| formula | space group | method | largest atom-resolved magnetic moment [Bohr magnetons] | J_s [T] | modulus of the electron spin polarization P(E_F) [%] |
|---|---|---|---|---|---|
| Sr8Mo6O21 | P1 | r²SCAN | 0.80 | 0.00 | 10 |